First-principles data

1. H₃PO₄-mediated Ga–As bond scission in the GaAs model cluster Ga(OH)₂(H₂O)-AsH₂ in water, extra explicit waters: 6, etchant: 1 M, path: new group binds to the metal first: r²SCAN-D4/SMD//B3LYP-D4 (remark: this method missed its lab check; a structure keeps a stray imaginary mode; includes the metal's uptake of water; the metal may hold too few waters) relative free energy of the product complex (PC) at 25 °C, with the sum of the isolated reactants set to zero -31.0 kJ mol⁻¹
2. reaction of the silicon oxynitride model cluster Si(OSiH₃)₃-NHSiH₃ with aqueous HF₂⁻ to break the Si–N bond, 3 additional explicit water molecules, 1 M etchant, associative mechanism: r²SCAN-D4/SMD//B3LYP-D4 (remark: this method missed its lab check) relative free energy of the product complex (PC) at 25 °C, with the sum of the isolated reactants set to zero -24.5 kJ mol⁻¹
3. breaking of the zinc–oxygen bond by aqueous HF₂⁻ in the Zn(OH)(H₂O)₂–OGa(OH)₂(H₂O) cluster model of indium, gallium, zinc or tin oxide (for example IGZO or ITO), extra explicit waters: 3, etchant: 1 M, path: new group binds to the metal first: LC-ωPBE-D3(BJ)/SMD//B3LYP-D4 (remark: this method missed its lab check; includes the metal's uptake of water; the metal may hold too few waters; forms with a further bridge, which can be much lower, were left out) relative free energy of the product complex (PC) at 25 °C, with the sum of the isolated reactants set to zero -2.4 kJ mol⁻¹
4. aqueous cleavage of the B-O bond of B(OH)2-OSi(OH)3 (a cluster model of borosilicate glass) by water (helped by F⁻), 3 additional explicit water molecules, 1 M etchant, associative mechanism: ωB97M-V/C-PCM//B3LYP-D4 (remark: this method missed its lab check) relative free energy of the product complex (PC) at 25 °C, with the sum of the isolated reactants set to zero -0.7 kJ mol⁻¹
5. oxidation of the Si-Si bond in the silicon cluster model Si(OH)₃-SiH₃ by aqueous H₂O₂/HCl, stepwise oxidation by 1 molar preassociated etchant with 3 added explicit waters: LC-ωPBE-D3(BJ)/SMD//B3LYP-D4 (remark: this method missed its lab check) relative free energy of the product complex (PC) at 25 °C, with the sum of the isolated reactants set to zero -530.6 kJ mol⁻¹
6. F⁻-induced Si–Si bond scission in the silicon model cluster Si(SiH₃)₂(OH)–SiH₃ in water, no further explicit waters, etchant at 1 mol/L, associative path: ωB97M-V/SMD//B3LYP-D4 (remark: this method missed its lab check; with so few waters the separated reactants lie too high, so the etchant seems too reactive) relative free energy of the product complex (PC) at 25 °C, with the sum of the isolated reactants set to zero -112.9 kJ mol⁻¹
7. Si(SiH₃)₂(OH)-SiH₃ + HF + H₃O⁺ (aqueous Si–Si cleavage, Si cluster model), with 3 extra water molecules treated explicitly, 1 mol L⁻¹ preassembled etchant, via an associative pathway: LC-ωPBE-D3(BJ)/SMD//B3LYP-D4 (remark: this method missed its lab check; a structure keeps a stray imaginary mode) relative free energy of the product complex (PC) at 25 °C, with the sum of the isolated reactants set to zero -73.5 kJ mol⁻¹
8. aqueous cleavage of the Sb-O bond of Sb(OH)2-OSb(OH)2 (a cluster model of the native oxide of a III-V compound of Sb) by water, pure water, 3 explicit water molecules added, via the associative pathway: LC-ωPBE-D3(BJ)/SMD//B3LYP-D4 (remark: this method missed its lab check) relative free energy of the product complex (PC) at 25 °C, with the sum of the isolated reactants set to zero 17.9 kJ mol⁻¹
9. scission of the Si-N bond of Si(NH₂)₂F-NHSiH₃ (a Si3N4 model cluster) by OH⁻ in aqueous solution, 2 additional explicit water molecules, 1 M etchant, associative mechanism: PBE0-D3(BJ)/SMD//B3LYP-D4 (remark: this method missed its lab check) relative free energy of the product complex (PC) at 25 °C, with the sum of the isolated reactants set to zero -33.6 kJ mol⁻¹
10. reaction of aqueous OH⁻ with Si(OSiH₃)₃-H (a cluster model of the native oxide on silicon) that breaks the Si-H bond, 3 additional explicit water molecules, 1 M etchant, associative mechanism: r²SCAN-D4/SMD//B3LYP-D4 (remark: this method missed its lab check) relative free energy of the product complex (PC) at 25 °C, with the sum of the isolated reactants set to zero -112.0 kJ mol⁻¹
11. scission of the Si-N bond of Si(NHSiH₃)₂F-NHSiH₃ (a Si3N4 model cluster) by HF₂⁻ in aqueous solution, 3 additional explicit water molecules, 1 M etchant, associative mechanism: ωB97M-V/SMD//B3LYP-D4 (remark: this method missed its lab check) relative free energy of the product complex (PC) at 25 °C, with the sum of the isolated reactants set to zero -46.8 kJ mol⁻¹
12. the aqueous cleavage of the Si-O bond of Si(OH)3-OSiH3 (a cluster model of SiO2) by H3PO4 with H3O⁺, 3 further explicit waters, etchant at 1 mol/L, its parts already together, associative path: LC-ωPBE-D3(BJ)/SMD//B3LYP-D4 (remark: this method missed its lab check) relative free energy of the product complex (PC) at 25 °C, with the sum of the isolated reactants set to zero 27.2 kJ mol⁻¹
13. the aqueous cleavage of the Sn-O bond of Sn(OH)3-OSn(OH)3 (a cluster model of SnO2) by HO2⁻ (keeping its O-O bond), 3 further explicit waters, etchant at 1 mol/L, a path on which the metal first binds the new group: PBE0-D3(BJ)/SMD//B3LYP-D4 (remark: this method missed its lab check; includes the metal's uptake of water; the metal may hold too few waters; forms with a further bridge, which can be much lower, were left out) relative free energy of the product complex (PC) at 25 °C, with the sum of the isolated reactants set to zero -84.2 kJ mol⁻¹
14. aqueous cleavage of the Si-F bond of Si(OSiH3)(OH)2-F (a cluster model of fluorinated SiO2) by acid hydrolysis with H3O⁺, 3 additional explicit water molecules, 1 M etchant, associative mechanism: ωB97M-V/C-PCM//B3LYP-D4 (remark: this method missed its lab check; probably too high, as the hydronium must stay beside the bond) relative free energy of the product complex (PC) at 25 °C, with the sum of the isolated reactants set to zero 67.0 kJ mol⁻¹
15. H₃PO₄-induced Si–O bond scission of the Si(OH)₃-OB(OH)₃⁻ anion, a cluster model for borosilicate glass, in water, 3 additional explicit water molecules, 1 M etchant, associative mechanism: PBE0-D3(BJ)/SMD//B3LYP-D4 (remark: this method missed its lab check) relative free energy of the product complex (PC) at 25 °C, with the sum of the isolated reactants set to zero -16.6 kJ mol⁻¹
16. Ga–O scission by 2 HF(aq) in the Ga(OH)₂(H₂O)-OGa(OH)₂(H₂O) cluster representing Ga₂O₃, 3 additional explicit water molecules, 1 M preassociated etchant, incoming ligand binds to the metal first: PBE0-D3(BJ)/SMD//B3LYP-D4 (remark: this method missed its lab check; includes the metal's uptake of water; the metal may hold too few waters; forms with a further bridge, which can be much lower, were left out) relative free energy of the product complex (PC) at 25 °C, with the sum of the isolated reactants set to zero -32.6 kJ mol⁻¹